Simulation summary

Mo2W3S5Se5 in Cm was studied in MACE-MPA-0+D3(BJ) (machine-learned potential), where its Voigt–Reuss–Hill shear modulus equals 43.04 GPa, its E_VRH equals 106.0 GPa and its Poisson's ratio (Voigt–Reuss–Hill average) equals 0.231.
A neutral Ba vacancy defect in NiLaCa2Ba in P4/mmm (30-atom supercell, referenced to the pure elements) was studied in r2SCAN, where its formation energy E_f equals 1.0 eV.
Within MACE-MPA-0 (machine-learned potential), PdRh2Ru(11-20) surface in R-3m (t_film = 9.4 Å) is found to have a surface energy γ of 2.3 J/m².
The (110) surface of FeRh2In in Fm-3m (8.7 Å film) was studied in HSE12s (remark: doubtful: it includes the strain energy of another functional's geometry), where its surface energy γ equals 1.7 J/m².
MnTiSc2Si2(001) surface in P-4m2 (t_film = 7.0 Å) was studied in PBEsol+SOC, where its work function equals 2.8 eV.
Within MS1, a neutral Nb vacancy defect (site 3 of 5) in AlNb14Ti in P4/mmm (supercell of 32 atoms) is found to have a DOS near EF (about ±0.4 eV) of 1.202 states/eV per atom.
A neutral Ni-on-Co antisite in MnFe5CoNi in Immm (32-atom cell) was studied in r2SCAN+rVV10, where its DOS near EF (about ±0.4 eV) equals 0.711 states/eV per atom, its spin polarization around the Fermi energy equals -51.15 %, its total spin moment ms of the cell equals 77.88 μ_B and its highest spin magnetic moment among all atomic sites equals 2.993 μ_B.
The (11-20) surface of Na2ThP2 in P-3m1 (10.9 Å film) was studied in HSE06, where its electron affinity (EA) equals 2.5 eV.
Within PBEsol, a Zn-on-Pt substitution (site 5 of 5) in Pt14RhCr in P4/mmm (1 out of 28) is found to have a DOS near EF (about ±0.4 eV) of 1.257 states/eV per atom, a spin polarization around the Fermi energy of 15.05 %, a total spin moment ms of the cell of 3.951 μ_B and a highest spin magnetic moment among all atomic sites of 2.476 μ_B.
Within PBEsol, the (110) surface of Rh2Sn in Pnma (6.7 Å film) is found to have a work function of 4.6 eV.
Within OFR2, a neutral Ru vacancy defect (site 2 of 2) in GaRu4Sc5 in P4/mmm (40-atom supercell, referenced to the pure elements) (remark: doubtful: it includes the strain energy of another functional's geometry) is found to have a formation energy E_f of 1.1 eV.
Within TM, a neutral Cu vacancy defect (next to 8 Al and 2 Ir) in Al8Cu2IrRu in P422 (48-atom supercell, referenced to the pure elements) (remark: doubtful: it includes the strain energy of another functional's geometry) is found to have a formation energy E_f of 1.3 eV.
Within HSE06, AlPtCa(100) surface in Pnma (t_film = 3.5 Å) is found to have a calculated band-gap energy of 0.0 eV.
Within r2SCAN, BiIrTe(001) surface in P213 (t_film = 6.5 Å) is found to have a mean NN distance of 2.620 Å, a film thickness measured between the outermost atomic centers of 4.912 Å and a shortest nearest-neighbor distance of 2.570 Å.
A neutral B vacancy in YNi5B2 in Immm (32-atom cell, from the pure elements) was studied in SOGGA11 (remark: doubtful: it includes the strain energy of another functional's geometry), where its formation energy E_f equals 1.3 eV.
Within MACE-MPA-0 (machine-learned potential), Mg6SSe5 in C2/m is found to have a bulk elastic modulus of 63 GPa.
Within PBEsol, Al3InP3Sb in Cm is found to have an orientationally averaged effective hole mass (harmonic average) of 0.259 m0.
Within r2SCAN+D3(BJ), Pd substituting for Al in Al2O3 in Pbcn (1 in 16) (remark: doubtful: it includes the strain energy of another functional's geometry) is found to have a substitution energy E_sub of 8.1 eV.
Within r2SCAN+D3(BJ), a sheet of TaMo3ReS10 in Cm (1 layer) is found to have an electron affinity (EA) of 4.8 eV.
BiCoRbCl6 in P312 was studied in SevenNet-0 (machine-learned potential), where its enthalpy of formation equals -1.2 eV atom⁻¹.
BiCs2Cl5 in I4mm was studied in DD-r2SCANH, where its calculated largest energy gap near the Fermi level equals 6.038 eV and its calculated energy separation between the highest filled and lowest empty states equals 6.038 eV.
Within PBEsol, a neutral Zr vacancy defect (3-fold site) in Zr4C3P in R-3m (supercell of 32 atoms) is found to have a DOS near EF (about ±0.4 eV) of 0.281 states/eV per atom.
Within B3LYP, Os4Sb4Te3S in P1 is found to have a calculated band-gap energy of 1.9 eV.
A sheet of Ca2HgI4 in R-3m (1 layer) was studied in rVV10, where its calculated band-gap energy equals 3.2 eV.